the gas-phase abstraction MoO2(acac)2 + OH → MoO2(CH3C(O)CHC(CH2)O)(acac) + H2O (acac: acetylacetonate) was studied in transition-state theory with Eckart tunneling on PW6B95-D3(BJ)//ωB97X-D3(BJ) (remark: not checked against measurements; overstated, as the saddle lies below the reactants), where its log₁₀ of the second-order rate constant (cm³ molecule⁻¹ s⁻¹) in the infinite-pressure limit at 100 °C equals -11.5, its log₁₀ of the second-order rate constant (cm³ molecule⁻¹ s⁻¹) in the infinite-pressure limit at 200 °C equals -11.9, its log₁₀ of the second-order rate constant (cm³ molecule⁻¹ s⁻¹) in the infinite-pressure limit at 300 °C equals -12.2 and its log₁₀ of the second-order rate constant (cm³ molecule⁻¹ s⁻¹) in the infinite-pressure limit at 400 °C equals -12.3.

Within RPBE, interstitial O at the coincidence interface of Al3Sc(111) with O-terminated α-quartz SiO2(0001) (1 solute per 0.87 nm², 3:4 surface unit cell match, twist angle 30°, SiO2 strain 1.7% and 1.7%) (remark: the same calculation in r2SCAN missed its lab check; an idealized interface, with no sites tried inside the SiO2; the partner has distorted; the fracture surfaces are metastable; may depend strongly on the coverage; a lower structure may exist; the conductor would break within itself first; the bare oxygen-rich face may have a lower form) is found to have a Rice-Wang strengthening energy per solute atom (positive = strengthening, negative = embrittling), solute remaining on the Al3Sc surface of 0.39 eV.